{"compound": "[Sc(C₂H₇O₇P₂)(H₂O)₆]²⁺ dissolved in water", "system": "square antiprismatic, singlet, ligand bound by 2 phosphoryl O, protonated at alcohol O and phosphoryl O ×3; ligand, in any protonation state: 1-hydroxyethane-1,1-diphosphonate", "method": "B3LYP-D4/C-PCM with no outer waters", "shortest bond length from Sc to the ligand's phosphoryl O [Å]": 2.130, "longest bond length from Sc to the ligand's phosphoryl O [Å]": 2.193, "shortest bond length from Sc to water [Å]": 2.249, "longest bond length from Sc to water [Å]": 2.291}